According to r2SCAN, Pb3Mg3S2Se4 [P-3m1] has an electron effective mass m* of 0.46 m₀.